Crystal	Symmetry	Functional	Result
Na2O6RuTa	P2_1/c	r²SCAN	ρ 6.29 g/cc; energy relative to competing phases 20 meV per atom; atomization energy per atom 5.48 eV per atom
MgB50C2	P222	r²SCAN	ρ 2.50 g/cc; energy relative to competing phases 12 meV per atom; atomization energy per atom 6.21 eV per atom
Y2MoO5	P42/m	r²SCAN	ρ 5.53 g/cc; energy relative to competing phases 66 meV per atom; atomization energy per atom 6.71 eV per atom
As5InPt3	Pca2_1	r2SCAN+rVV10	ρ 10.57 g/cc; energy relative to competing phases 110 meV per atom; atomization energy per atom 4.52 eV per atom; D(EF) 0.29 per eV per atom